{"formula": "ZrSn2S2Se4", "sg": "P3m1", "case": "-2.4% uniaxial strain along [0001]", "xc": "r2SCAN+D3(BJ)", "mean transverse strain [%]": 0.211}
{"formula": "TiPt2Se4Te2", "sg": "P-3m1", "case": "under uniaxial strain of -2% in the [11-20] direction", "xc": "r2SCAN+D3(BJ)", "mean transverse strain [%]": 0.774}
{"formula": "wurtzite boron nitride", "case": "under uniaxial strain of +2.4% in the [11-20] direction", "xc": "DFT (r2SCAN)", "mean transverse strain [%]": -0.220}
{"formula": "Si3C", "sg": "P-3m1", "case": "under uniaxial strain of +2% in the [11-20] direction", "xc": "DFT (r2SCAN)", "mean transverse strain [%]": -0.385}
{"formula": "AlB2-type ScB2", "sg": "P6/mmm", "case": "+1.5% uniaxial strain along [0001]", "xc": "DFT-PBEsol", "mean transverse strain [%]": -0.184}
{"formula": "Cd3Hg2S5", "sg": "R3m", "case": "under uniaxial strain of -3% in the [0001] direction", "xc": "hybrid DFT (HSE06)", "mean transverse strain [%]": 0.896}
{"formula": "PtTe", "sg": "R-3m", "case": "under uniaxial strain of -2.4% in the [1-100] direction", "xc": "r2SCAN+D3(BJ)", "mean transverse strain [%]": 0.940}
{"formula": "V3Ni2", "sg": "I4/mmm", "case": "under uniaxial strain of +2% in the [001] direction", "xc": "DFT (r2SCAN)", "mean transverse strain [%]": -0.544}
{"formula": "BiSeO", "sg": "I4/mmm", "case": "under uniaxial strain of +2% in the [001] direction", "xc": "DFT-PBEsol", "mean transverse strain [%]": -0.406}
{"formula": "1T-niobium(IV) telluride", "case": "under uniaxial strain of -0.5% in the [1-100] direction", "xc": "r2SCAN+D3(BJ)", "mean transverse strain [%]": 0.121}
{"formula": "In3AlP2As2", "sg": "P3m1", "case": "under uniaxial strain of -3% in the [1-100] direction", "xc": "hybrid DFT (HSE06)", "mean transverse strain [%]": 0.802}
{"formula": "Ca3AlN3", "sg": "P4/mmm", "case": "under uniaxial strain of +2% in the [001] direction", "xc": "DFT (r2SCAN)", "mean transverse strain [%]": -0.543}
{"formula": "B2NP", "sg": "P-4m2", "case": "under uniaxial strain of -2% in the [001] direction", "xc": "DFT (r2SCAN)", "mean transverse strain [%]": 0.423}
{"formula": "PdNiGe", "sg": "P4/nmm", "case": "under uniaxial strain of +1% in the [110] direction", "xc": "DFT (r2SCAN)", "mean transverse strain [%]": -0.274}
{"formula": "W2CrSe4Te2", "sg": "P3m1", "case": "under uniaxial strain of -2.4% in the [0001] direction", "xc": "r2SCAN+rVV10", "remark": "not the ground state; doubtful", "mean transverse strain [%]": 0.121}
{"formula": "carborundum", "sg": "P-6m2", "case": "under uniaxial strain of -0.5% in the [11-20] direction", "xc": "r2SCAN+rVV10", "mean transverse strain [%]": 0.092}
{"formula": "zinc silicon nitride", "sg": "P3m1", "case": "under uniaxial strain of +0.75% in the [11-20] direction", "xc": "DFT (r2SCAN)", "mean transverse strain [%]": -0.184}
{"formula": "NbTi3Sb2P2", "sg": "P3m1", "case": "under uniaxial strain of +1.5% in the [0001] direction", "xc": "DFT (r2SCAN)", "mean transverse strain [%]": -0.505}
{"formula": "AuLiCuPSe4", "sg": "I-4", "case": "under uniaxial strain of +0.5% in the [001] direction", "xc": "hybrid DFT (HSE06)", "mean transverse strain [%]": -0.180}
{"formula": "SnGe", "sg": "P-6m2", "case": "-2% uniaxial strain along [0001]", "xc": "DFT (r2SCAN)", "mean transverse strain [%]": 0.318}
{"formula": "SrCu2O2", "sg": "I41/amd", "case": "-1% uniaxial strain along [001]", "xc": "DFT (r2SCAN)", "mean transverse strain [%]": 0.512}
{"formula": "GaAlNP", "sg": "P3m1", "case": "under uniaxial strain of +1.5% in the [0001] direction", "xc": "DFT (r2SCAN)", "mean transverse strain [%]": -0.361}
{"formula": "BiTeS", "sg": "C2/m", "case": "under uniaxial strain of +3.6% in the [010] direction", "xc": "DFT-PBEsol", "mean transverse strain [%]": -1.120}
{"formula": "Li2InGaSe4", "sg": "I-4", "case": "under uniaxial strain of +3% in the [001] direction", "xc": "DFT (r2SCAN)", "mean transverse strain [%]": -1.236}
{"formula": "white tin (elemental tin)", "case": "under uniaxial strain of +0.5% in the [001] direction", "xc": "DFT (r2SCAN)", "mean transverse strain [%]": -0.139}
{"formula": "MgHgSn2P4", "sg": "I-4", "case": "under uniaxial strain of -0.8% in the [001] direction", "xc": "hybrid DFT (HSE06)", "mean transverse strain [%]": 0.289}
{"formula": "PbTa2O6", "sg": "P4/mmm", "case": "+2.25% uniaxial strain along [001]", "xc": "DFT (r2SCAN)", "mean transverse strain [%]": -0.572}
{"formula": "CaSiTeO6", "sg": "P-6c2", "case": "+4.5% uniaxial strain along [0001]", "xc": "DFT (r2SCAN)", "mean transverse strain [%]": -0.444}
{"formula": "wurtzite indium monoantimonide", "case": "under uniaxial strain of -0.75% in the [0001] direction", "xc": "DFT (r2SCAN)", "mean transverse strain [%]": 0.152}
{"formula": "ZrNbSe4", "sg": "I-4m2", "case": "under uniaxial strain of -1.5% in the [001] direction", "xc": "DFT-PBEsol", "mean transverse strain [%]": 0.087}
{"formula": "CV2", "sg": "P-3m1", "case": "-1.2% uniaxial strain along [11-20]", "xc": "DFT (r2SCAN)", "mean transverse strain [%]": 0.294}
{"formula": "1T-TaS2", "sg": "P-3m1", "case": "+3.6% uniaxial strain along [11-20]", "xc": "r2SCAN+D3(BJ)", "mean transverse strain [%]": -0.708}